Computed values

## Co2ZrY2(114) in Immm, slab: large
RPBE results
ΔE_H (RPBE): -0.76 eV

## Ga5Ni2La in Immm
DFT-r2SCAN results
surface energy of the most stable facet and termination: 1.03 J/m^2
Φ (lowest-energy face, lowest-energy termination): 4.28 eV

## Bi8Ca12Ge11SiO48 in I-4
r2SCANh results
V/N: 13.5 Å^3/atom

## HfOsGe in P-62m
DFT-r2SCAN results
density: 15.00 g/cm^3
energy above the lowest-energy combination of other phases: 26 meV per atom
energy of cohesion: 6.76 eV/atom
DOS(E_F): 0.39 per eV per atom

## Co6Al19 in C2/m
MS2 results
formation energy: -0.31 eV/atom

## YZrN2 in R-3m
DFT-PBEsol results
density: 6.73 g/cm^3
energy above the lowest-energy combination of other phases: -11 meV per atom
DOS(E_F): 0.23 per eV per atom

## Ho6NiBi2 in P-62m
DFT-r2SCAN results
density: 9.99 g/cm^3
DOS(E_F): 0.58 per eV per atom

## In4Sb3As in P-43m
HSE06+D3 results
calculated min. direct gap: 0.43 eV
calculated SOC-corrected band gap: 0.19 eV
density: 5.87 g/cm^3
energy above the lowest-energy combination of other phases: 17 meV per atom

## Al3ZnHf2(10-11) in R-3m
PET-MAD, on structures that it relaxed and DFT didn't results
remark: on the Hf side of (10−11), next to Hf
activation energy for dissociative chemisorption of CH4(g) (ML potential energies and geometries): 0.149 eV
ΔE‡(CH4* dissociation, MLIP//MLIP): 0.64 eV
energy of the CH4 dissociation transition state, optimised and evaluated with a machine-learned interatomic potential: 0.15 eV

## WMn7Li16Te8O48 in P1
r2SCAN+U results
V/N: 9.6 Å^3/atom

## Ba5P4 in Pnma
DD-r2SCANH with spin-orbit coupling results
excess of the smallest direct bandgap over the fundamental bandgap at the DD-r2SCANH level: 0.17 eV

## SnAl8Zn15Ag8O32 in I-4
r2SCANh results
calculated SOC-corrected band gap: 1.46 eV
density: 5.71 g/cm^3
energy above the lowest-energy combination of other phases: 143 meV per atom

## AlLa3C3 in Pmma
r2SCAN+D4 results
net magnetic moment μ: 0.00 μB/atom

## Ba2Ge3 in Cmcm
DFT-r2SCAN results
density: 5.43 g/cm^3
energy above the lowest-energy combination of other phases: 64 meV per atom
energy of cohesion: 3.74 eV/atom
DOS(E_F): 0.57 per eV per atom

## Pd4Ni in I4/mmm
DFT-r2SCAN results
density: 11.36 g/cm^3
energy above the lowest-energy combination of other phases: 2 meV per atom
energy of cohesion: 4.23 eV/atom
DOS(E_F): 0.95 per eV per atom

## ZnNiDy in P-62m
DFT-r2SCAN results
formation energy: -0.46 eV/atom